compound  space group  method  remark  net spin moment [Bohr magnetons per atom]
Sc₃Mg₄Al  P4mm, tetragonal  r²SCAN  -  0.01
Ho₃Te₂  Pnma, orthorhombic  r²SCAN  4f moments left out  0.00
Er₅Au₂Bi  I4/mcm, tetragonal  r²SCAN+rVV10  4f moments left out  0.00
PrCoSi  P4/nmm, tetragonal  r²SCAN  4f moments left out  0.00